Computed values

| formula | symmetry | case | functional | remark | result |
|---|---|---|---|---|---|
| trigonal Ge₂As₂Te₅ | P-3m1 | - | r²SCAN | doubtful: the gap is so narrow that the bands may be inverted | hole conductivity effective mass (directional harmonic mean) 0.052 m_0 |
| orthorhombic Ta₂O₅ | Pmm2 | -1.5% [100] uniaxial strain, lateral dimensions fixed | PBE | - | hole conductivity effective mass (directional harmonic mean) 1.926 m_0; energy relative to the unstrained structure 5.268 meV/atom; uniaxial stress σ (positive in tension) -8.313 GPa |
| LiBiO3 | R-3c | - | r²SCAN | doubtful | hole conductivity effective mass (directional harmonic mean) 2.549 m_0 |
| tetragonal Sr₂TiSnO₆ | I4/m | - | PBEsol | doubtful | hole conductivity effective mass (directional harmonic mean) 1.683 m_0 |
| HfPtS4 | P2/m | +3% uniaxial strain along [100], other dimensions held | optB88-vdW | - | hole conductivity effective mass (directional harmonic mean) 0.633 m_0 |
| NaLiNb2O6 | R3 | +3.6% biaxial strain in the (0001) plane | mBJ | doubtful | hole conductivity effective mass (directional harmonic mean) 3.797 m_0 |
| monoclinic Li₂TaNbO₆ | C2/m | under uniaxial strain of -2.4% in the [100] direction | PBEsol | doubtful | hole conductivity effective mass (directional harmonic mean) 1.596 m_0 |
| GeBr4 | P-43m | - | LAK | - | hole conductivity effective mass (directional harmonic mean) 2.470 m_0 |
| orthorhombic MgCd₃S₂Se₂ | Amm2 | biaxial ε_∥ = -1.2%, (010) plane | r²SCAN | - | hole conductivity effective mass (directional harmonic mean) 0.365 m_0 |
| trigonal B₃N₂Sb | P31m | - | mBJ | - | hole conductivity effective mass (directional harmonic mean) 0.884 m_0 |
| orthorhombic CSiO₄ | C222₁ | - | PBE | - | hole conductivity effective mass (directional harmonic mean) 2.014 m_0 |
| BaSrHf2O6 | P4/mmm | -1% biaxial strain in the (100) plane | GLLB-SC | doubtful | hole conductivity effective mass (directional harmonic mean) 1.802 m_0 |
| hexagonal InSc₅N₆ | P-6m2 | - | LDA | - | hole conductivity effective mass (directional harmonic mean) 0.300 m_0 |
| triclinic ordered InSe₀.₂₅S₀.₇₅ | P1 | biaxial ε_∥ = -0.75%, (001) plane | r2SCAN+D3(BJ) | - | hole conductivity effective mass (directional harmonic mean) 0.371 m_0; energy relative to the unstrained structure 0.596 meV/atom; mean in-plane stress σ_∥ (positive = tensile) -0.466 GPa |
| Cu2InAlO4 | C2/m | - | LDA | doubtful | hole conductivity effective mass (directional harmonic mean) 3.090 m_0 |
| rutile MgF2 | P42/mnm | +1.6% uniaxial strain along [110] | vdW-DF-C09 | - | hole conductivity effective mass (directional harmonic mean) 3.073 m_0; energy relative to the unstrained structure 1.661 meV/atom; uniaxial stress σ (positive in tension) 2.901 GPa |